r2SCAN gives an O atom (bonded to 1 In and 2 Ga; 3.43 Å from the defect) at an O vacancy (charge +2; the missing O was bonded to 1 In and 2 Ga; nearest metals Ga at 1.9 Å, Ga at 2.2 Å, In at 2.3 Å, Zn at 2.8 Å and Zn at 2.9 Å) in amorphous InGaZnO4 (remark: such values missed their lab check; a learned potential made the glass) a ¹⁷O quadrupolar coupling constant C_Q of 5.37 MHz and an EFG asymmetry parameter η of 0.21.
B3LYP-D4/C-PCM with no outer waters gives aqueous [Al(C5H7O2)(H2O)4]²⁺ (octahedral, singlet, ligand bound by 2 carbonyl O; ligand, in any protonation state: acetylacetonate) a shortest bond length from Al to the ligand's carbonyl O of 1.836 Å, a longest bond length from Al to the ligand's carbonyl O of 1.844 Å, a d_min(Al–OH2) of 1.916 angstrom and a longest Al–water bond distance of 1.946 angstrom.
r²SCAN+rVV10 gives the reaction Si-O + HF → Si-F + H-O of one molecule with one Si-O bond in amorphous SiO2 with one OH group to six Si (modelled as Si36O75H6) (at one 1.64 Å bond picked for a low transition state, with the attacked Si bonded to 4 O, and the leaving O to 2 Si at an angle of 120° to the bond) (remark: barely checked against measurements; the glass is a bond-switching model; probably about 0.2 eV too low, to judge by coupled cluster on molecules; counted from a lower form of the glass) an E_TS (vs. free gas + empty glass) of 0.49 eV.
scalar-relativistic r²SCAN gives an isolated pair of neutral Zn and Te atoms (lowest electronic state found, spin-unrestricted) an expectation value of the total spin-squared operator S² at r = 2.2 Å of 0.00 and an expectation value of the total spin-squared operator S² at r = 2.4 Å of 0.00.
r²SCAN+rVV10 gives the reaction Ru(chd)(CO)3 → Ru(chd)(CO)2* + CO (neutral ligand's displacement; chd = 1,3-cyclohexadiene) on monoclinic HfO2(-111) with hydroxyl coverages of 2.3 OH/nm² (terminal) and 2.3 OH/nm² (bridging) (lateral cell area of 1.31 nm²) a zero-point energy correction to the activation energy from the adsorbed state of -0.05 eV, a zero-point energy correction to the transition-state energy relative to the separated reactants of -0.04 eV, a ZPE correction to the adsorption energy of the unreacted adsorbed state of 0.01 eV and a zero-point correction to ΔE_rxn, from the separated reactants to the separated products of -0.09 eV.
r2SCAN predicts that an O atom (bonded to 2 In and 1 Zn; 3.99 Å from the defect) at interstitial H (charge -1; as H on metal; nearest metals Zn at 1.7 Å, In at 2.0 Å, Ga at 2.7 Å, In at 3.2 Å and In at 3.3 Å) in amorphous oxide with a metal composition of In:Ga:Zn = 2:1:1 (remark: not checked against measurements; a learned potential made the glass; usually not the lowest form at this charge; without the cell's charged background, about 0.2 eV higher per unit of positive charge; with the core hole its sign may differ) has an initial-state chemical shift of the O 1s binding energy from its mean in the defect-free film of -0.25 eV and an initial-state O 1s core-level binding energy shift relative to the same atom in the defect-free structure of -0.01 eV.
r2SCAN predicts that an O atom (bonded to 1 In, 2 Ga and 1 Zn; 2.92 Å from the defect) at an O vacancy holding two H (charge 0; as two H on metals; the missing O was bonded to 3 In; nearest metals In at 2.0 Å, In at 2.2 Å, In at 2.3 Å, Ga at 3.0 Å and Zn at 3.1 Å) in amorphous oxide with a metal composition of In:Ga:Zn = 4:2:3 (remark: not checked against measurements; a learned potential made the glass; with the core hole its sign may differ) has an initial-state chemical shift of the O 1s binding energy from its mean in the defect-free film of 0.61 eV and an initial-state O 1s core-level binding energy shift relative to the same atom in the defect-free structure of -0.10 eV.
r²SCAN-D4//ωB97X-D3(BJ) predicts that the gas-phase dissociative electron attachment e⁻ + BCl(NEtMe) → BCl + NEtMe⁻ (remark: not checked against measurements) has a minimum energy thermochemically required for the reaction at 0 K of 3.33 eV.
HSE06 ΔSCF on r²SCAN+rVV10 geometries predicts that a surface O atom (bonded to H and Si, and to Ru of the adsorbate; 0.1 Å above the adsorbate-free surface's top heavy atom) beside the adsorbed product of the step O-Ru(C5H5)* + N2H4 → O-Ru(NHNH2)* + CpH (earlier: RuCp2 binds at O-H and loses Cp as CpH) on SiO2(101) (α-cristobalite, single SiOH: 4.9 nm⁻²) (adsorbed at a surface density of 0.61 × 10¹⁴ per cm²) (remark: its lab check passed, but had no case like this; the product may have lower forms) has an O 1s BE (vs. E_vac of the adsorbate-free surface, one-point calibration to experiment) of 539.78 eV and an E_B(O 1s) − E_B(substrate O 1s) of 1.83 eV.
LDA gives polar orthorhombic (Pca21) Hf0.5Zr0.5O2 with Ga on 6.25% of the cation sites and compensating vacancies on 1.56% of the O sites ((111) film at -1% biaxial strain, one quasi-random Hf15Zr15Ga2O63 cell, uniform polarization reversal through the tetragonal structure) (remark: not checked against measurements; the tetragonal structure is distorted) a barrier height for polarization switching of 43.9 meV per formula unit, an energy difference between the reversed and initial states at fixed dopant positions of 35.4 meV per formula unit and a c-axis spontaneous polarization, half the polarization change on switching of 48.5 μC cm⁻².
LAK on r²SCAN geometries gives an O atom (bonded to 3 In at 2.08 to 2.20 Å) (the lower in coupling of 2 such) in In2O3 (amorphous) (quenched, defect-free, sample ID 1) (remark: such values missed their lab check; a learned potential made the glass) a ¹⁷O quadrupolar coupling constant C_Q of 2.50 MHz.
r²SCAN+rVV10 gives BiMe3 adsorbed on bare Cu(111) (molecular adsorption, coverage 1.14 nm⁻²) a surface deformation energy of 0.01 eV, an adsorbate contribution to the deformation energy of 0.07 eV, an adsorbate-surface interaction energy E_int at the adsorbed geometry of -1.25 eV and a nonlocal vdW term of the adsorption energy of -0.49 eV.
PBE0-D3(BJ)//ωB97X-D3(BJ) gives the gas-phase dissociative ionization e⁻ + HfCl4(CO) → HfCl3(CO)⁺ + Cl + 2 e⁻ (remark: not checked against measurements) a minimum energy thermochemically required for the reaction at 0 K of 11.78 eV.
LAK on r²SCAN geometries predicts that an O atom (bonded to 2 In and 1 Zn; 3.95 Å from the defect) at interstitial H (charge +1; as a hydroxyl; nearest metals In at 2.5 Å, In at 2.7 Å, In at 2.8 Å, Zn at 2.8 Å and In at 2.9 Å) in amorphous oxide with a metal composition of In:Ga:Zn = 2:1:2 (remark: such values missed their lab check; a learned potential made the glass; includes a lasting rearrangement of the glass; the sign means little, as η is near 1) has a ¹⁷O quadrupolar coupling constant C_Q of -5.34 MHz.
PBE0-D3(BJ) predicts that gaseous [Zr(vinyl)4]2 has a molecular dipole moment of 1.51 D, a HOMO level of -6.50 eV, a computed E_gap (HOMO-LUMO) of 4.48 eV, an E_ZPVE of 864.2 kJ/mol, a molar entropy under standard conditions of pressure, 298 K of 763 J/(mol K) and a harmonic wavenumber of the strongest infrared band of 382 cm^-1.
CCSD(T)//ωB97X-D3(BJ) predicts that the gas-phase dissociative electron attachment e⁻ + Si(OH)2(OMe) → Si(OH)(OMe) + OH⁻ (remark: not checked against measurements) has a minimum energy thermochemically required for the reaction at 0 K of 1.59 eV.
r2SCAN gives interstitial H in amorphous In-Ga oxide (In:Ga = 3:1) (charge -1, as a hydroxyl whose O is bonded to In at 2.21 Å, In at 2.22 Å, with the next O 1.79 Å from H) (remark: a learned potential made the glass; this method's wavenumbers just missed their lab check) a harmonic O-H stretching frequency of 3326 cm^-1, a d(O–H) of 0.987 angstrom and a QTAIM charge of H of 0.61 e.
LDA predicts that (Sr, Ti) co-doped layered hexagonal GaN with 12.5% Sr and 12.5% Ti on the cation sites, layers held flat (relaxed lattice parameters and positions (zero stress), one Ga36Sr6Ti6N48 SQS, no configurational averaging) (remark: not checked against measurements) has an energy difference from the wurtzite phase, E − E_wurtzite of 334.1 meV per formula unit.
RPBE//rev-vdW-DF2 gives CH3C(CH)CH on Mo(110) (remark: the same calculation in rev-vdW-DF2 missed its lab check) a formation energy relative to CH4(g) and H2(g) of 3.53 eV.
ωB97X-D3(BJ) gives gaseous AuCl(PF3) (name: chloro(trifluorophosphine)gold) an internuclear separation R(Au–Cl) of 2.251 angstrom, an internuclear separation R(Au–P) of 2.174 angstrom and a bond angle ∠(Cl–Au–P) of 180 deg.
r²SCAN+rVV10 gives a t-Hf0.5Zr0.5O2 (100) slab in vacuum (P42/nmc, 8 cation layers) (Miller indices referred to a 3.6 × 3.6 × 5.2 Å cell, alternating Hf and Zr planes, 2 O each replaced by 2 F per surface per 37 Å² cell) (remark: not checked against measurements; it may have no barrier to the lower form; only metastable) a surface energy σ (mean of both faces, relative to the crystal and free HF and H2O at 0 K) of -0.29 J/m^2, an E_rel w.r.t. bulk monoclinic P21/c, HF(g) and H2O(g) at 0 K of 11.0 meV per cation, a relative energy (vs. this slab's lowest-energy structure found) of 42 meV per cation and an absolute value of the vacuum-level discontinuity across the film of 0.00 eV.
RPBE predicts that a single Mo adatom on 1 ML pseudomorphic Al/Ru(0001) (remark: not checked against measurements; functionals disagree on its spin; the added element's arrangement is assumed) has an E_a for hopping along the fast-diffusion direction of 0.183 eV.
rev-vdW-DF2//r²SCAN+rVV10 predicts that Mo(CO)6 adsorbed on a full inhibitor layer of butyl(dimethylamino)dimethylsilane (bound by SiMe2(nBu)(NMe2) + H* → SiC6H15* + C2H7N; 2.7 per nm²), less one molecule per cell, on OH-terminated amorphous Al2O3 (7.2 OH nm⁻²) (slab cell with a surface area of 1.11 nm²) (remark: not checked against measurements; one patch of a glass that a learned potential made; the reference layer relaxed to a lower form; the slab has a lower form) has a molecular ΔE_ads (negative for binding) of -0.40 eV.
r²SCAN + T-matrix and Boltzmann transport predicts that hydrogen replacing oxygen in tetragonal rutile SnO2 (q = +1, defect density 1×10²⁰ cm⁻³, without phonon-carrier scattering, orientational average) (remark: this method missed its lab check on dopants that give free carriers; the defect's scattering is probably a little low; rough, as a distortion around the defect is nearly unstable) has a thermal conductivity (lattice part, 200 K) of 44.2 W/m-K, a thermal conductivity (lattice part, 400 K) of 24.0 W/m-K and a thermal conductivity (lattice part, 600 K) of 16.5 W/m-K.
ωB97M-V//ωB97X-D3(BJ) predicts that the reactant complex of the gas-phase oxidative addition CuCp + NH3 → CuH(NH2)Cp (total electron spin 0) (remark: not checked against measurements) has a relative enthalpy at 298 K (vs. separated reactants) of -129.8 kJ/mol.
PBE0-D3(BJ) predicts that the gas-phase reaction SiMe3(OEt) + H2O → SiMe3(OH) + EtOH (remark: not checked against measurements) has a ΔH_298K for the reaction of 4.9 kJ/mol and a reaction entropy at 298 K and 1 bar of 21 J/(mol K).
r²SCAN-D4/SMD//B3LYP-D4 predicts that Si–C scission (cluster: SiF3-CH3, model for: low-k OSG, etchant: HF, solvent: water) (3 extra explicit H2O, [etchant] = 1 M, associative pathway) (remark: this method missed its lab check; the change with temperature is unreliable) has a log10 k (Eyring, per bond, k in s⁻¹, 80 °C, 1 M etchant) of -7.0.
r²SCAN + SOC gives trigonal Pt2Al3 [No. 164] (remark: not checked against measurements) a product of bulk resistivity and electron mean free path for current along a, with constant mean free path of 14.6 ×10⁻¹⁶ Ω m², a ρλ along the c axis at constant λ of 31.4 ×10⁻¹⁶ Ω m² and a product of bulk resistivity and electron mean free path, averaged over current directions, with constant mean free path of 17.8 ×10⁻¹⁶ Ω m².
transition-state theory on rev-vdW-DF2//r²SCAN+rVV10 (no better than guessing on published processes) predicts that the initial uptake of isopropoxodimethylaluminium after the inhibitor (dimethylamino)trimethylsilane (100 Pa; a layer with a one-molecule gap in each cell wherever it stays) on pair of bare Cu(111) and, as its reference, amorphous SiO2 with 4.1 OH/nm² (precursor partial pressure 10 Pa) (remark: this method missed its lab check on sticking probabilities; first steps on ideal surfaces, not a film's selectivity; one patch of a glass that a learned potential made; the limits are for a further step that takes 1 s or no time; the reference surface relaxed to a lower form; the slab has a lower form; this approach missed its lab check on selectivity; uptake on Cu(111) may be too high; uptake on SiO2 is rough) has a lower bound on the base-10 logarithm of the uptake rate on Cu(111) relative to SiO2 at 250 °C of 1.2 and a log10(uptake rate on Cu(111) / uptake rate on SiO2) at 250 °C, upper limit of 2.5.
LDA predicts that wz-ZnO with a cation-site Mg concentration of 8.33% (relaxed lattice parameters and positions (zero stress), one Zn44Mg4O48 SQS, no configurational averaging) (remark: not checked against measurements) has a cell parameter a of 3.191 angstrom and a c-axis length of 5.147 angstrom.
r²SCAN+rVV10 gives HfO2:Y,Gd (P21/c monoclinic), Y on 3.12% and Gd on 3.12% of cation sites, compensating vacancies on 1.56% of O sites (relaxed lattice parameters and positions (zero stress), one Hf30YGdO63 SQS, no configurational averaging) (remark: not checked against measurements) a relative energy (polar Pca2_1 phase = 0) of -30.4 meV per formula unit.
RPBE//rev-vdW-DF2 gives Al(acac)I2* → Al(acac)I* + I* on the Al/Rh-terminated RhAl(110) surface (acac: acetylacetonate) (remark: this method puts whole depositions too far uphill; an adsorbate has partly split; a pose with a barely broken bond is lower) a reaction energy E_rxn, non-interacting separate adsorbates of 0.01 eV.